Computed values

crystal  symmetry  system  theory  remark  absolute Seebeck coefficient S(T = 900 K) at doping level N = 1e+18 cm⁻³ [μV/K]  absolute Seebeck coefficient S(T = 900 K) at doping level N = 1e+19 cm⁻³ [μV/K]  absolute Seebeck coefficient S(T = 900 K) at doping level N = 1e+20 cm⁻³ [μV/K]  absolute Seebeck coefficient S(T = 900 K) at doping level N = 1e+21 cm⁻³ [μV/K]
Sr6HfO8  Fm-3m  holes  HSE06 + spin-orbit coupling  -  882  684  486  288
Be₂SnSiAs₄  I4̄  n-type conduction  HSE06 + spin-orbit coupling  -  -559  -366  -206  -118
CaF₂  Pnma  holes  r2SCAN + spin-orbit coupling  The holes are so heavy that they may hop rather than move in bands, which the calculation assumes  920  722  524  326
Zn₄B₆O₁₂S  I4̄3m  holes  r2SCAN + spin-orbit coupling  The holes are so heavy that they may hop rather than move in bands, which the calculation assumes  934  736  538  340